Computed values

| Formula | System | Theory | Remark | Result |
|---|---|---|---|---|
| β-phase Si3N4 (0001) surface functionalized with NH2 at 6.0 groups/nm² and NH at 6.0 groups/nm² | etch step (*N)2(*NH)SiH + HF(g) → (*N)2SiHF···*NH2 (HF adding across the Si-N back bond (to *NH)), simulation box with 1.50 nm² in-plane area | rev-vdW-DF2//r2SCAN+rVV10 | r2SCAN+rVV10 missed its lab check on barriers; a higher saddle may lie on the way | activation barrier relative to the adsorbed reactants 1.07 eV; transition-state energy relative to the separated reactants 0.35 eV; reverse barrier 0.31 eV |
| a-HfO2 | reaction Hf-O + NH3 → Hf-NH2 + H-O of one molecule with one Hf-O bond, attack on Hf bonded to 6 O, cleaving one typical 2.04 Å bond to O that links 3 Hf, at 103° and 140° to that bond | r2SCAN+rVV10 | barely checked against measurements; a learned potential made the glass; other bonds change too; probably about 0.2 eV too low, to judge by coupled cluster on molecules; the search is unsure in glasses with a metal; includes the molecule's move from another atom, where it may react more easily; the attacked bond doesn't fully break | activation energy Ea from the lowest-energy pre-reaction state at the bond 2.44 eV |